Computed values

## Pd3Fe in P63/mmc
LDA results
density of states within about 0.4 eV of the Fermi level: 0.926 states/eV per atom
spin polarisation near the Fermi level: -41.01 %
largest spin moment on one atom: 3.162 μB
lab value: Pd3Fe (Pm-3m): ordered moment = 2.86 μB (for Fe, ordered alloy, neutron diffraction)

## AlZn3Cu4Ca2 in P-4m2, lead replacing aluminum, 1 in 4
r2SCAN+rVV10 results
density of states within about 0.4 eV of the Fermi level: 0.429 states/eV per atom

## wurtzite SiC, gold replacing silicon, 6.25% Au
MS-B86bl results
net spin moment of the cell: 3 μB
largest spin moment on one atom: 0.564 μB

## Ge2PtS2Te2 in C2/m
HSE06+D3 results
volume: 23.9 Å³ per atom

## AuPdPtMg in Pmmm, neutral vacant gold site, 32-atom cell
r2SCAN+SOC results
density of states within about 0.4 eV of the Fermi level: 0.540 states/eV per atom

## (10-10) Ca3STe2 surface in P63/mmc, 7.3 Å film
PBEsol results
remark: doubtful: the cells may differ in a second way, such as a distortion that only some of them made, so their differences needn't come from the stated change
electron affinity: 3.47 eV

## (110) SnNiBa surface in P213, 9.7 Å film
SG4 results
work function: 2.39 eV

## Sc5P4O in I4
r²SCAN results
lattice constant a: 8.154 Å
lattice constant c: 5.283 Å

## (100) BiZrSc surface in P4/nmm, 10.6 Å film
LDA results
remark: doubtful: it includes the strain energy of another functional's geometry
surface energy: 1.47 J/m²

## 1T-TiTe2, aluminum replacing titanium, 1 in 9
MACE-MPA-0 (machine-learned potential) results
remark: doubtful: it includes the strain energy of another functional's geometry
substitution energy: 1.61 eV

## SnIn2AgAu2 in P-4m2, neutral antisite indium on the silver sublattice, 24-atom cell
HSE06 results
remark: doubtful
density of states within about 0.4 eV of the Fermi level: 0.285 states/eV per atom

## Ni5Ge in Cmme, (110) surface, 8.1 Å film
r²SCAN results
surface energy: 1.80 J/m²

## (11-20) InBaTeO6 surface in P312, 10.9 Å film
PBEsol results
work function: 7.11 eV

## ordered Zr0.5Ti0.5O2 in P2/c, bismuth replacing zirconium, 1 in 4
r²SCAN results
lattice constant a: 4.901 Å
lattice constant b: 5.400 Å
lattice constant c: 5.085 Å
mean distance from the doped site to its 8 nearest neighbours: 2.374 Å
change in volume per atom: 4.885 %

## (11-20) ordered GaP0.5As0.5 surface in R-3m, 9.8 Å film
PBEsol results
surface energy: 0.79 J/m²

## InAlSbAs in P3m1, (11-20) surface, 4.3 Å film
HSE06 results
mean distance to the nearest neighbour: 2.508 Å
distance between the film's outermost nuclei: 2.776 Å
shortest distance between two atoms: 2.413 Å

## ordered HfS1.6Se0.4, neutral vacant selenium site in a sheet, 30-atom cell, from the pure elements
LDA results
remark: doubtful: it includes the strain energy of another functional's geometry
defect formation energy: 3.45 eV

## PtCo4Ti in F-43m, neutral vacant cobalt site, 24-atom cell
LDA results
density of states within about 0.4 eV of the Fermi level: 1.375 states/eV per atom
spin polarisation near the Fermi level: -56.04 %
net spin moment of the cell: 20.01 μB
largest spin moment on one atom: 1.412 μB

## (010) Al2SrBa2As4 surface in C2/m, 6.2 Å film
HSE06 results
electron affinity: 2.68 eV

## Ru7Ge2Si5 in P4/mmm
HISS results
density of states within about 0.4 eV of the Fermi level: 0.095 states/eV per atom

## SrSnTeO6 in P312
r²SCAN results
hole mass (harmonic mean over directions): 4.292 m_e

## gamma-CuTi-type AgTi, nickel replacing silver, 6.25% Ni
r²SCAN results
lattice constant a: 2.887 Å
lattice constant c: 8.147 Å
mean distance from the doped site to its 12 nearest neighbours: 2.894 Å
change in volume per atom: -0.900 %

## SnGe3STe3 in Pm, Sb substituting for Te (next to 6 Ge), 1 in 12
r²SCAN results
lattice constant a: 4.525 Å
lattice constant b: 8.188 Å
lattice constant c: 6.060 Å
mean distance from the doped site to its 6 nearest neighbours: 2.999 Å
change in volume per atom: -0.543 %

## Ti4SiN2 in Cmcm
r²SCAN results
lattice constant a: 3.146 Å
lattice constant b: 10.14 Å
lattice constant c: 10.61 Å

## (010) ZnTe surface in Pmmn, 6.6 Å film
HSE06 results
mean distance to the nearest neighbour: 2.627 Å
distance between the film's outermost nuclei: 4.478 Å
shortest distance between two atoms: 2.606 Å

## YSc2Zn in P4/mmm
LDA results
density of states within about 0.4 eV of the Fermi level: 1.331 states/eV per atom

## TiSn2O6 in P42/mnm, Cl substituting for O (site 2 of 2), 1 in 24
r²SCAN results
net spin moment of the cell: 1 μB
largest spin moment on one atom: 0.284 μB

## (001) RhNbAs2 surface in Pnma, 12.7 Å film
MACE-MPA-0 (machine-learned potential) results
surface energy: 1.50 J/m²

## AlRbC2O6 in R-3
HSE06 results
calculated widest gap near the Fermi level: 6.752 eV
calculated gap between filled and empty levels: 6.752 eV

## LiTl2TiCl6 in R-3, (10-10) surface, 8.0 Å film
PBEsol results
surface energy: 0.25 J/m²

## (11-20) BiHgAs surface in R3m, 6.0 Å film
r²SCAN results
calculated smallest direct gap: 0.292 eV

## (110) CuPdTiHf surface in P4mm, 4.5 Å film
r²SCAN results
density of states within about 0.2 eV of the Fermi level: 0.780 states/eV per atom